{"compound": "Na₃Pd₃Cd₂", "space_group": "P6̄2m", "method": "DFT-r2SCAN", "reflectance at 450 nm [%]": 58, "reflectance at 550 nm [%]": 56, "reflectance at 633 nm [%]": 60, "reflectance at 650 nm [%]": 61}
{"compound": "Sr₄Ag₂O", "space_group": "I4/mmm", "method": "DFT-r2SCAN", "reflectance at 450 nm [%]": 10, "reflectance at 550 nm [%]": 55, "reflectance at 633 nm [%]": 62, "reflectance at 650 nm [%]": 63}
{"compound": "Ti₂TlC MAX phase", "method": "DFT-r2SCAN", "reflectance at 450 nm [%]": 45, "reflectance at 550 nm [%]": 53, "reflectance at 633 nm [%]": 54, "reflectance at 650 nm [%]": 54}
{"compound": "Pd₅AgGe₂", "space_group": "Immm", "method": "DFT-r2SCAN", "reflectance at 450 nm [%]": 51, "reflectance at 550 nm [%]": 53, "reflectance at 633 nm [%]": 59, "reflectance at 650 nm [%]": 59}